Within r²SCAN, AgGaS3Zn in C222_1 (temperature: 300) is found to have a r2SCAN-BTE phonon thermal conductivity at 300 K, maximised over all directions of 2.71 W/mK, a directionally averaged lattice thermal conductivity κl at 300 K for a monoisotopic composition (Peierls–Boltzmann equation, r2SCAN) of 2.52 W/mK, a four-phonon scattering fraction for heat-carrying modes at 300 K from the Boltzmann transport equation with r2SCAN of 23.0 %, a mean free path above which phonons carry half of the heat at 300 K (Boltzmann transport, r²SCAN) of 82.3 nm, an aa component of the lattice thermal conductivity tensor at 300 K (BTE with r2SCAN force constants) of 2.71 W/mK and a BTE-calculated b-direction phonon thermal conductivity κph at 300 K in r2SCAN of 2.15 W/mK.